Computed values

| compound | symmetry | system | functional | remark | result |
|---|---|---|---|---|---|
| antiparallel-stacked MgCl₂ bilayer in the AbC AcB configuration | - | bottom-up stacking notation, uppercase anions | rev-vdW-DF2 with spin-orbit coupling | not checked against measurements | electrostatic potential offset Δφ of the upper layer relative to the lower (averaged over atomic positions) -9.0 mV |
| decomposition of surface-bound SiH₄ to surface-bound SiH₃ and H on Si-terminated CoSi₂(111) bearing a Cp precoverage of 4.0 per nm² | - | slab cell with a surface area of 1.49 nm² | harmonic transition-state theory on r2SCAN+rVV10//rev-vdW-DF2 | the same calculation in rev-vdW-DF2 missed its lab check on clean surfaces' barriers; the layer has a lower arrangement that the search missed; the barrier may be too high, as the path starts above the reactants' lowest state; the saddle has no imaginary mode on a rigid slab; the layer rearranges into a higher form than its reference, and a lower one may exist; DFT didn't follow the whole path | log₁₀ of the forward rate constant k_f (s⁻¹) at 200 °C 4.9; log₁₀ of the forward rate constant k_f (s⁻¹) at 300 °C 6.0; log₁₀ of the forward rate constant k_f (s⁻¹) at 400 °C 6.7; log10(reaction probability per collision from the gas) at 300 °C, site blocking by the layer ignored -5.8 |
| NH₃* on Ir(211) at an acac precoverage of 1.6 nm⁻² | - | 1.82 nm² cell, acac: acetylacetonate | optB88-vdW//rev-vdW-DF2 | the same calculation in rev-vdW-DF2 missed its lab check on clean surfaces; the layer rearranges into a lower form than its reference; the search may have missed a lower arrangement of the layer | adsorption energy ΔE_ads (exothermic negative) -1.45 eV |
| WN | Pm-3m | interstitial S, S takes a site of N and pushes that atom out, under 1 bar each of H2S and H2, if no compound forms | r²SCAN | not checked against measurements; the lowest interstitial has a host atom off its site, which may take a high barrier to reach; in the undisturbed crystal it would dissolve less, bind to vacancies more strongly and perhaps move faster | log10 of the equilibrium concentration of dissolved S in atoms per host atom at 100 °C -43.0; log10 of the equilibrium concentration of dissolved S in atoms per host atom at 400 °C -24.9; log10 of the equilibrium concentration of dissolved S in atoms per host atom at 800 °C -16.4 |
| monoclinic ZrO2 | P21/c | N on O's site next to Ti on Zr's site, charge +4, at a 3-fold site of O, C1 symmetry | RPBE at r2SCAN's lattice | - | mean separation of the defect's nitrogen atom from 2 neighbouring oxygen atoms 1.371 angstrom |
| gas-phase dissociation Co(vtms)(CO)(NO)⁺ (rearranged) → Co(vtms)(NO) + CO⁺ | - | vtms: vinyltrimethylsilane | ωB97M-V//ωB97X-D3(BJ) | not checked against measurements; spin-contaminated | 0 K dissociation energy 8.58 eV |
| aqueous cleavage of the Si-Si bond of SiF3-SiH2PH2 (a cluster model of phosphorus-doped silicon) by water | - | in neat water with 3 additional explicit waters, associative route | ωB97M-V/C-PCM//B3LYP-D4 | this method missed its lab check; the change with temperature is unreliable | log10 of the Eyring rate constant per bond (s⁻¹) in pure water at 80 °C -3.5; log10 of the Eyring rate constant per bond (s⁻¹) in pure water at 160 °C -2.0 |
| amorphous indium zinc oxide with an atomic In:Zn ratio of 1:1 | - | In atom (bonded to 5 O; 3.87 Å from the defect) at an O vacancy with one H 2.3 Å away (charge -1; as H on metal; the missing O was bonded to 1 In and 3 Zn; the metals nearest to the vacant site are In at 1.5 Å, Zn at 1.7 Å, Zn at 1.9 Å, Zn at 2.4 Å and Zn at 3.4 Å) | r²SCAN | such values missed their lab check, which had only other elements; a learned potential made the glass; it may ionize in a larger cell; metals trap two of the electrons, and in HSE06 such forms are almost never as stable as charge +1 | ¹¹⁵In NQCC (C_Q) 245 MHz; η (EFG) 0.25 |
| clean Al(111) | - | ordered monolayer of the alkyne C14H26 (R-C≡CH → RCC* + ½ H2, R = dodecyl) | BEEF-vdW on rev-vdW-DF2 geometries | not checked against measurements; a thicker slab binds a little more weakly; a small difference, which magnifies errors | energy change per molecule added on taking the packing density from 3.63 to 4.15 per nm² (negative if energy is released) -0.9 eV; energy change per molecule added on taking the packing density from 4.15 to 4.84 per nm² (negative if energy is released) 0.1 eV |
| VN (vanadium nitride) | Fm3̄m, no. 225 | pure shear stress on the (001) plane in the [110] direction | r²SCAN | in r2SCAN the structure is unstable, or nearly so, even before it's strained; run without spin, though a magnetic state lies lower at the highest stress | shear stress (true) at 40.2% applied shear strain 33.8 GPa; shear stress (true) at 42% applied shear strain 22.1 GPa |
| adjacent Nb_W–F_Se complex in free-standing monolayer 2H-WSe₂ | - | - | r2SCAN+rVV10 | - | most stable charge state for E_F at midgap 0.00 e |
| Se substituted for the threefold N of a dangling bond backed by two Ga and one Al, near the interface of Si₃N₄ with the polar faces of Al₀.₂₅Ga₀.₇₅N | - | Si₃N₄/Al₀.₂₅Ga₀.₇₅N interface 2, nitrogen-polar (0001̄) orientation of the Al₀.₂₅Ga₀.₇₅N, 1.1 Å into the Al₀.₂₅Ga₀.₇₅N | HSE06 | one site in one model | integrated spin density in charge state 0 0.00 μB; nearest-neighbor distance of the Se atom, to Ga, charge state 0 2.339 angstrom; intrinsic atomic orbital (IAO) partial charge of Se in charge state 0 -0.12 e |
| isolated Sb adatom at the A-type step (square microfacet) of Ru(0001) | - | - | r2SCAN+rVV10 | not checked against measurements; the slab's magnetism may be an artefact | adsorption energy of the adatom attached to the step from the lower terrace, free-atom reference (negative = bound) -5.732 eV |
| low-density amorphous SiO₂ with a single Mo interstitial | - | averaged over the lowest-energy site in each cell | PBEsol on r2SCAN geometries | not checked against measurements; the glass is a bond-switching model | (2+/1+) charge transition level above the VBM 2.30 eV; (1+/0) charge transition level above the VBM 2.87 eV |
| heavily Si-doped GaAlAs₂ (P-4m2) with 6.25% substitution on the Ga sublattice (6.8×10²⁰ cm⁻³) | - | ordered alloy, periodic dopants in charge state q = 0, undoped lattice parameters from r2SCAN, w/o SOC | HSE06 on r2SCAN geometries | this method missed its lab check | Burstein–Moss shift ΔE_BM (undoped host, rigid bands, same electron concentration) 0.358 eV; rigid-band electron optical effective mass of the undoped host at equal carrier density 0.325 m₀; unscreened ħω_p (undoped host, rigid bands, same electron concentration) 1.70 eV |
| interstitial H in non-crystalline In-Sn oxide of metal ratio In:Sn = 1:1 | - | - | r²SCAN | a learned potential made the glass; not checked against measurements | SD over sites of the lowest one-hop proton transfer barrier to another O, charge state +1 0.35 eV |
| hydroxylated monoclinic HfO₂(001) surface (7.6 bridging OH/nm²) | - | surface O atom (bonded to H and 2 Hf, and to Si of the adsorbate; 0.2 Å above the adsorbate-free surface's top heavy atom) beside the adsorbed product of the step O-H* + Si2Cl6 → O-Si(SiCl3)Cl2* + HCl (SiCl3 = trichlorosilyl), adsorbed at a surface density of 0.95 × 10¹⁴ per cm² | HSE06 ΔSCF on r2SCAN+rVV10 geometries | its lab check passed, but had no case like this; the product may have lower forms | O 1s core-level binding energy (CLBE, from the surface's pre-adsorption vacuum level, aligned to one measured peak) 537.87 eV; oxygen 1s core-electron binding energy shift (ΔCEBE) from the same level in the substrate 2.56 eV |
| hydroxylated α-cristobalite SiO₂(101) (single silanols, 4.9 OH/nm²) | - | band of the rock of CH3 bonded to C (mixed with the C-C stretch of CH2 bonded to C and Si; wag of CH2 bonded to C and Si; one mode per cell) at the reacting site after the step O-H* + Si(nPr)Cl3 → O-Si(nPr)Cl2* + HCl, 1.6 nm² per periodic cell | rev-vdW-DF2 | such values missed their lab check in r2SCAN+rVV10; the product may have lower forms | ν̃_harm 1051 1/cm |
| hydroxylated anatase TiO₂(001) at a terminal OH coverage of 4.7 nm⁻² | - | F atom (bonded to Si, and to Ti of the surface; one of 2 alike) of intact adsorbed SiF4, adsorbed at a surface density of 0.78 × 10¹⁴ per cm² | HSE06 ΔSCF on r2SCAN+rVV10 geometries | not checked against measurements; the real surface's full reconstruction is left out | F 1s BE shift (reference: F attached to Si in SiF₄ vapor) -2.83 eV |
| wurtzite gallium nitride | P6₃mc, no. 186 | defect pair of a calcium-on-gallium substitution and a missing gallium atom, μ_tot(q = -2) = 2 μB, μ_tot(q = -3) = 1 μB | HSE06 | one charge is never the lowest (negative U); the pair isn't bound at some charges; such values missed their lab check | reorganisation energy λ for q = -2, starting at the q = -3 equilibrium geometry 0.51 eV; Huang–Rhys S of the final charge state -2 after a vertical transition at the geometry of charge state -3 12; effective vibrational quantum ħΩ at charge -2 along the generalized coordinate Q between charge states -2 and -3 35 meV; reorganisation energy λ for q = -3, starting at the q = -2 equilibrium geometry 0.61 eV; Huang–Rhys S of the final charge state -3 after a vertical transition at the geometry of charge state -2 14; effective vibrational quantum ħΩ at charge -3 along the generalized coordinate Q between charge states -2 and -3 38 meV |
| reaction SiH3CH3* → CH3* + SiH3* on Si-terminated tetragonal MoSi2(112) precovered with 6.5 CH3 per nm² | - | slab cell with a surface area of 1.24 nm² | r2SCAN+rVV10//rev-vdW-DF2 | the same calculation in rev-vdW-DF2 missed its lab check on clean surfaces' barriers; the surface itself rearranges; the layer rearranges into a higher form than its reference, and a lower one may exist; the layer has a lower arrangement that the search missed; the barrier may be far too high, as the path may not begin at the reactant's lowest pose; counts from the reactant's rearranged layer; the top may be too high, as its layer is in a higher form than the reactant's; may include a further rebuilding of the surface | reverse reaction barrier with respect to separately adsorbed products 2.33 eV |
| rock-salt magnesium oxide | - | defect pair of a scandium-on-magnesium substitution and a missing magnesium atom, most stable geometry for each charge state | HSE06 | not checked against measurements | V_rel (q = 0) 4.9 Å3 |
| Si0.5Ge0.5(100)-(2×1), with one H on each dimer atom | - | etch step (*GeH)(*Si)2SiH + Cl2(g) → (*Si)2SiHCl + *GeHCl (Cl2 breaking the Si-Ge dimer bond), at the Si that starts bonded to H at 1.49, Si at 2.35, Si at 2.36 and Ge at 2.46 Å, whose 2.46 Å bond breaks, 1.22 nm² cell | transition-state theory on HSE06-D3(BJ)//r2SCAN+rVV10 | r2SCAN+rVV10 missed its lab check on barriers; a lower path may exist; for an etchant aimed at that atom, though a free one may go elsewhere; one random arrangement of the alloy | base-10 logarithm of the reaction rate in s⁻¹ per unoccupied site, starting from the gaseous reactant at 1 Torr and 25 °C -2.5; base-10 logarithm of the reaction rate in s⁻¹ per unoccupied site, starting from the gaseous reactant at 1 Torr and 250 °C -0.1; base-10 logarithm of the reaction rate in s⁻¹ per unoccupied site, starting from the gaseous reactant at 1 Torr and 600 °C 1.3; log10 of the elementary-step rate constant in s⁻¹ from the adsorbed state at T = 25 °C 3.3; log10 of the elementary-step rate constant in s⁻¹ from the adsorbed state at T = 250 °C 7.3; log10 of the elementary-step rate constant in s⁻¹ from the adsorbed state at T = 600 °C 9.3 |
| an extra Ni atom in organosilicate glass (SiCOH) with one methyl group to each Si | - | charge -1, Fermi level at mid-gap, mean over cells' lowest sites | DD-PBE0 on r2SCAN geometries | not checked against measurements; the glass is a bond-switching model | solution energy (atomic Ni reference) 1.94 eV |